When Li_Cu substitutional defect in amorphous Cu<sub>50</sub>Ta<sub>50</sub> (averaged over the different sites) is calculated with PBEsol on r2SCAN geometries (remark: not checked against measurements; a learned potential made the glass; only 1 site gave a value; sites were chosen for an easy hop of the host's atom), the barrier to hop into a neighbouring Cu vacancy is 0.60 eV.